Calculated properties

cubic Mg-La-Cd compound MgLaCd₂ (No. 225) by r²SCAN+SOC → density of states within about 0.2 eV of the Fermi level 0.391 states/eV per atom, mean Fermi velocity 7.441 10⁵ m/s
orthorhombic strontium manganese oxide Sr₂MnO₃ (No. 71) by LDA → net moment 0.54 μB per atom
rhombohedral cesium rhodium selenide CsRhSe₂ (No. 160) by TASK → theoretical band gap 1.36 eV
tetragonal Ti-Cu-Au compound TiCuAu (No. 107) by rev-vdW-DF2 (remark: doubtful: it includes the strain energy of another functional's geometry) → energy of formation -0.31 eV per atom
orthorhombic platinum aluminum germanide Pt₂AlGe (No. 26) by rMS-RPBEl (remark: doubtful: the cell and its end members may not have kept one structure) → energy of mixing from PtGe and PtAl in the Pnma structure -17.28 meV/atom
cubic copper phosphide Cu₂P (No. 225) by PET-OMat-S (machine-learned potential) → bulk modulus 115 GPa
rhombohedral aluminum selenide Al₂Se₃ (No. 166) by rev-vdW-DF2 → energy of formation -0.81 eV per atom [experimental value: Al2Se3 (hexagonal): formation enthalpy = -567 kJ/mol (298.15 K)]
monoclinic calcium yttrium lithium sulfide CaYLiS₃ (No. 12) by WC (remark: doubtful: it includes the strain energy of another functional's geometry) → energy of formation -2.10 eV per atom
trigonal barium nickel palladium oxide Ba₂NiPdO₆ (No. 164) by r²SCAN (remark: doubtful: the cell and its end members may not have kept one structure) → energy of mixing from BaNiO3 and BaPdO3 in the P63/mmc structure 2.664 meV/atom
SiGe (Amm2) by r²SCAN → volume 21.4 Å³ per atom
tetragonal silver zinc hafnium telluride Ag₂ZnHfTe₄ (No. 82) by r²SCAN → energy of formation -0.44 eV per atom
Al5P2As3 (I-4m2), +1% biaxial strain in the (110) plane by HSE06 → theoretical smallest direct gap 2.207 eV
HfZrMoRh (P4mm), at 6 GPa by LDA → volume 16.5 Å³ per atom
monoclinic Na₂Ga₂OSe₃ (No. 5) by HSE06 → mean distance from the O site to its 2 nearest neighbours 1.861 Å
tetragonal copper nickel iodide Cu₂NiI₄ (No. 121) by r²SCAN → energy of formation -0.33 eV per atom
trigonal Ca₃S₂Te (No. 164), under biaxial strain of -0.75% in the (0001) plane by HSE06 → theoretical band gap 1.98 eV